DFT results

## orthorhombic La₄CuAu₃ (space group Pmm2, #25)
r2SCAN meta-GGA results
elastic constant (C11): 84.3 GPa
elastic constant (C12): 53.3 GPa
elastic constant (C13): 50.7 GPa
elastic constant (C22): 94.3 GPa
elastic constant (C23): 56.9 GPa
elastic constant (C33): 88.7 GPa

## CaAg(SeO3)2 (space group C2/c)
r2SCAN meta-GGA results
electron effective mass: 15.00 electron masses

## orthorhombic PdSbO₄ (space group Pnc2, #30), Mössbauer hyperfine parameters of 121Sb
r2SCAN meta-GGA results
isomer shift against InSb (Sb): 7.55 mm/s
quadrupole coupling (Sb): 1.13 mm/s
field gradient Vzz (Sb): -2.57 ×10²¹ V/m²
field gradient's asymmetry (Sb): 0.42

## tetragonal VPt₆Ga (space group P4/mmm, #123)
r2SCAN meta-GGA results
formation energy: -0.52 eV per atom